Computed values

Compound & Space group & Case & Theory & Remark & Calculated largest energy gap near the Fermi level [eV] \\
\hline
HfSnO4 & No. 31 & N_O defect (next to 2 Hf and 1 Sn), doped with 12.5% nitrogen & WC & doubtful & 0.813 \\